- Ag2MnAlS4 (silver manganese aluminum sulfide) (#82), neutral silver monovacancy (site 1 of 2), 32-atom cell: r2SCAN electron spin polarization in an energy window around EF 90.39 %, total spin moment ms of the cell 15 Bohr magnetons, maximum local spin moment 4.044 Bohr magnetons
- intermetallic Ta4Co5(100) surface (#139), 8.0 Å film: PBEsol surface energy per unit area 3.37 J/m2
- intermetallic CaYPt4In2 (#187): BEEF-vdW density of states within about 0.2 eV of the Fermi energy 0.428 states/eV per atom
- intermetallic TaV2Ru(110) surface (#216), 4.3 Å film: LDA (remark: doubtful: it includes the strain energy of another functional's geometry) surface energy per unit area 3.06 J/m2
- L12 Fe3Ni (Pm-3m), (111) surface, 8.0 Å film: WC (remark: doubtful: it includes the strain energy of another functional's geometry) surface energy per unit area 2.60 J/m2
- RbTlI2 (rubidium thallium iodide) (#166): r2SCAN elastic constant C44 10.89 GPa, isotropic Poisson ratio (VRH) 0.312, longitudinal sound velocity vl (polycrystalline) 2.113 km s⁻¹, transverse sound velocity vt of the polycrystalline aggregate 1.105 km s⁻¹, elastic-constant Debye temperature TD 101.7 K
- TiSnS4 (titanium tin sulfide) (#14), (001) face, 9.1 Å film: HISS (remark: doubtful: it includes the strain energy of another functional's geometry) surface energy per unit area -0.37 J/m2
- NbW4Si10 (niobium tungsten silicide) (#139): MACE-MPA-0 (machine-learned potential) bulk modulus K 288 GPa
- intermetallic YSc2Zn (#123), magnesium on the zinc site, 1 in 8: HSE06 density of states within about 0.4 eV of the Fermi energy 0.884 states/eV per atom
- intermetallic TiNbZnSn (#47), lead on the tin site, 1 in 8: PBEsol energy of substitution 0.97 eV
- Y6MoO12 (yttrium molybdenum oxide) (#148): HSE06 formation energy from the elements -3.40 eV per atom
- CsRb3C4O4 (#38): MACE-MPA-0 (machine-learned potential) formation energy from the elements -0.93 eV per atom
- Mg3Zn5S5Se3 (Pm): HSE06 calculated maximum gap around the Fermi energy 2.898 eV, calculated energy separation between the highest filled and lowest empty states 2.898 eV
- intermetallic AuCuZn2(100) surface (#59), 8.8 Å film: r2SCAN+D3(BJ)-ATM (remark: doubtful: it includes the strain energy of another functional's geometry) surface energy per unit area 1.23 J/m2
- Cs2ScAgF6 (cesium scandium silver fluoride) (#225): SevenNet-l3i5 (machine-learned potential) mean atomic volume 19.0 Å³ per atom
- MgZrCo2 (Fm-3m), (110) surface, 4.3 Å film: PET-OMat-S (machine-learned potential) surface energy per unit area 1.56 J/m2